| formula | space group | case | theory | E_vac − EF [eV] |
|---|---|---|---|---|
| Mo2MgSi2(3 0 1) surface | P4/mbm, tetragonal | - | DFT (r2SCAN) | 4.34 |
| Ta2N3(0 0 1) surface | P-4m2, tetragonal | - | DFT (r2SCAN) | 5.05 |
| Ti2MgO3(01-15) surface | R-3m, rhombohedral | - | DFT (r2SCAN) | 2.52 |
| Au2Os2TaTi2(1 1 0) surface | I4/mmm, tetragonal | - | DFT (r2SCAN) | 4.62 |
| Hf3TeS(0 0 1) surface | P4/nmm, tetragonal | - | r2SCAN+D4 | 3.98 |
| In2Ir3Li3(1 1 2) surface | P-4m2, tetragonal | - | r2SCAN+rVV10 | 4.32 |
| ThFe2B2 | Fddd | (111) surface, no spin | DFT (r2SCAN) | 2.91 |
| Cr3B2(0 4 1) surface | Cmmm, orthorhombic | spin-paired calculation | DFT (r2SCAN) | 4.91 |